DFT results

With DFT-HSE06, we obtain for Y₃CoTe [P2₁/m, #11] (+1.5% shear strain between [010] and [100]) a theoretical E_gap of 0.00 eV.